DFT results

With r²SCAN, we obtain for Pt2Rh8Sn [#12] a field gradient Vzz (Sn) of 1.68 ×10²¹ V/m² and a field gradient's asymmetry (Sn) of 0.62.
With r²SCAN, we obtain for Ag5Au5Zn2 [#12] a field gradient Vzz (Zn) of -2.01 ×10²¹ V/m², a field gradient's asymmetry (Zn) of 0.11, a quadrupole coupling size (Zn) of 5.93 MHz and a highest NQR line (Zn) of 1.77 MHz.